First-principles data

Compound	Case	Functional	Remark	Marcus barrier height for electron trapping at the defect with charge +4 [eV]
baddeleyite-type hafnium dioxide	C_{O}, O site with Hf coordination number 3 and average bond distance 2.08 Å, supercell moment 0 μB for charge +4, 1 μB for charge +3, metastable atomic arrangement for charge +3	HISS	it has rearranged away from the named sites; such barriers missed their lab check, and real ones can be far lower	0.45